Formula  System  Functional  Shortest S-Ru bond length between adsorbate and surface [angstrom]
S adatom on Ru(0001) with 1 ML of fcc-site H  surface coverage 0.99 /nm²  vdW-DF2  2.37